Calculations on ScCu2Al3 in #191 with DFT-LDA yield a C33 of 259.0 GPa, a C44 of 89.59 GPa, a Poisson's ratio (Voigt–Reuss–Hill average) of 0.211, a vL (polycrystal) of 7.030 km/s, a transverse wave speed cT in a polycrystalline solid of 4.256 km/s and a Debye temperature from elastic constants of 568.2 K.
With GGA-PBEsol, we obtain for K5PS in #123 a C33 of 28.11 GPa, a C44 of 14.69 GPa, a Poisson's ratio (Voigt–Reuss–Hill average) of 0.245, a vL (polycrystal) of 4.193 km/s, a transverse wave speed cT in a polycrystalline solid of 2.437 km/s and a Debye temperature from elastic constants of 256.2 K.
Calculations on La2GaAl2Ge in #187 with rev-vdW-DF2 yield a C33 of 98.36 GPa, a C44 of 60.56 GPa, a Poisson's ratio (Voigt–Reuss–Hill average) of 0.195, a vL (polycrystal) of 5.061 km/s, a transverse wave speed cT in a polycrystalline solid of 3.117 km/s and a Debye temperature from elastic constants of 354.3 K.
With GGA-PBEsol, we obtain for WRu4Al3 in #123 a C33 of 428.3 GPa, a C44 of 119.1 GPa, a Poisson's ratio (Voigt–Reuss–Hill average) of 0.282, a vL (polycrystal) of 6.417 km/s, a transverse wave speed cT in a polycrystalline solid of 3.538 km/s and a Debye temperature from elastic constants of 492.4 K.